Simulation summary

r²SCANh gives Y₂O₂Se (I4/mmm) a calculated direct band gap of 3.68 eV and a mass per unit volume of 5.46 g/cc.
DFT (r2SCAN) predicts that KCaOsO4 (P4/nmm) has a maximum local magnetic moment of 1.07 μ_B, a net magnetization of 0.00 T and an energy of the lowest non-ferromagnetic order relative to the ferromagnetic state of -152 meV per magnetic atom.